Formula & Space group & Method & Volume [Å³/atom] \\
\hline
MoTi$_2$Ge$_2$ & P4/mbm & DFT (PBEsol) & 15 \\
Pt$_2$Pd$_3$ & I4/mmm & DFT (PBEsol) & 15 \\